With r2SCAN meta-GGA, we obtain for Zr4CuN2 in I4/mmm a shear modulus of 83 GPa and a Young's modulus of 215 GPa.